{"formula": "4H-carborundum", "sg": "No. 186", "case": "Ru_Si defect, 4H, hexagonal Si site, charge state +1, 1 unpaired electron, defect concentration 1×10²⁰ cm⁻³, free-carrier scattering neglected", "xc": "PBEsol (partly with r2SCAN force constants) + T-matrix and Boltzmann transport", "remark": "the same calculation in r2SCAN missed its lab check on dopants that give free carriers; the defect's scattering is probably a little low; leaves out scattering by the defect's spin or reorientation; rough, as its electronic state depends on the k-points; the force constants are rough; sensitive to a small gap between the defect's levels", "κ_lat perpendicular to c at 300 K [W/(m K)]": 160, "lattice thermal conductivity along the c axis at 300 K [W/(m K)]": 142}
{"formula": "wurtzite aluminium nitride", "case": "As_i defect, defect conc. 1E20/cm³, zero charge, 1 unpaired e⁻, directional avg.", "xc": "PBEsol (partly with r2SCAN force constants) + T-matrix and Boltzmann transport", "remark": "the same calculation in r2SCAN missed its lab check; leaves out scattering by the defect's spin or reorientation", "kL (T = 300 K, boundary scattering length 20 nm) [W/(m K)]": 23.2, "kL (T = 300 K, boundary scattering length 100 nm) [W/(m K)]": 40.8, "kL (T = 300 K, boundary scattering length 1000 nm) [W/(m K)]": 58.0}